Calculated properties

r²SCAN+U+rVV10 gives Fe2AuCl6 (C2) a Fe–Cl nearest-neighbor distance of 2.15 Å and an Au–Cl nearest-neighbor distance of 2.29 Å. r²SCAN+rVV10 shifted to the HSE06 gap gives rhombohedral ordered Na0.5Li0.5SrBr3 (R3, rhombohedral) a zero-frequency electronic refractive index of 1.74, an electronic dielectric constant of 3.02, a real refractive index (589 nm) of 1.77, a long-wavelength refractive-index anisotropy of 0.011, a birefringence at a wavelength of 589 nm of 0.012 and an Abbe number of 36. DFT (r2SCAN) gives ThSi2-type YSi2 (I41/amd, tetragonal) a G of 19.9 GPa, a Young's modulus E of 55.8 GPa, a Poisson's coefficient ν of 0.40, a ρ of 4.19 g/cm³, a bulk modulus −V(∂P/∂V) of 92.4 GPa and a universal anisotropy of 2.1. Measurements on it find a density of 4.39 g/cm³ (tetragonal, theoretical density). DFT (r2SCAN) predicts that hexagonal magnesium iridium indium germanide Mg3IrIn3Ge2 (P-62m, hexagonal) has a ρλ along the worst axis of 21.0 ×10⁻¹⁶ Ω m². DFT (r2SCAN) predicts that orthorhombic intermetallic BaLaAg3 (Cmcm, orthorhombic) has a DOS at the Fermi level of 0.62 per eV per atom. r²SCAN+rVV10 predicts that triclinic C21H19P (P1, triclinic) has a m_e* of 2.80 m₀. DFT (r2SCAN) predicts that tetragonal tantalum nickel antimonide TaNi15Sb4 (P4/mmm, tetragonal) has a ΔE_f of -0.1 eV/atom. DFT (r2SCAN) gives K3PtF7 (P4/mbm) a V/N of 16 Å³ per atom. r²SCAN+rVV10 gives tetragonal intermetallic ZrInBi (P4/nmm, tetragonal) a D(E_F) with spin-orbit interaction of 0.47 per eV per atom. r²SCAN+rVV10 predicts that La3Al2I2 (C2/m) has a 5d-projected electron count per La site in the occupied bands of 2.2, a normalized first moment of the occupied La 5d projected density of states about E_F of -1.87 eV, a 4f-projected electron count per La site in the occupied bands of 0.1, a normalized first moment of the occupied La 4f projected density of states about E_F of -1.79 eV, a 3p-projected electron count per Al site in the occupied bands of 2.2 and a normalized first moment of the occupied Al 3p projected density of states about E_F of -1.78 eV. DFT (r2SCAN) predicts that KYW2O8 (C2/c) has a K-site V_zz of 0.77 ×10²¹ V/m², a η_Q(K) of 0.06, a size of the K NMR quadrupolar coupling C_Q of 1.12 MHz, a highest ν_NQR(K) of 0.559 MHz, an Y-site V_zz of 6.81 ×10²¹ V/m² and a η_Q(Y) of 0.15. r²SCAN+U gives monoclinic silver manganese chloride Ag3MnCl6 (P21/c, monoclinic) a Mn–Cl nearest-neighbor distance of 2.47 Å and an Ag–Cl nearest-neighbor distance of 2.50 Å. r²SCAN+rVV10 gives tetragonal intermetallic Sr2Rh3AgBi4 (P-4m2, tetragonal) a wavelength of the reflectance dip of 450 nm and a reflectivity at the dip of 28 %. r²SCAN+rVV10 gives monoclinic Li2Ge3Br8 (C2/m, monoclinic) a m_e* (DOS) of 0.56 m₀, an effective DOS N_c (T = 300 K) of 1.1e+19 cm⁻³, an energy separation to the next conduction band of 0.57 eV, a hole eff. mass of 1.3 m₀, a m*_DOS,h of 2.0 m₀ and an effective valence band density of states (300 K) of 6.9e+19 cm⁻³. DFT (r2SCAN) gives monoclinic calcium iron nitride Ca11Fe2N10 (Cm, monoclinic) a stiffness coefficient c46 of -3.1 GPa. DFT (r2SCAN) predicts that monoclinic V4Cr2Ge3C3 (C2/c, monoclinic) has an average Bader volume of V of 8.9 Å^3, an average Bader volume of Cr of 9.3 Å^3, an average Bader volume of Ge of 18.0 Å^3 and an average Bader volume of C of 10.6 Å^3.